{"compound": "low-density a-InGaZnO4 model with ρ = 5.24 g·cm⁻³", "system": "O atom (bonded to 1 In, 1 Ga and 1 Zn; 2.90 Å from the defect) at an O vacancy holding one H (charge +1; as H on metal; the missing O was bonded to 2 In, 1 Ga and 1 Zn; nearest metals Ga at 1.8 Å, Zn at 2.0 Å, In at 2.5 Å, In at 3.1 Å and In at 3.7 Å)", "method": "HSE06 on r²SCAN geometries", "remark": "such values missed their lab check; a learned potential made the glass", "¹⁷O quadrupole coupling constant (C_Q) [MHz]": 5.39}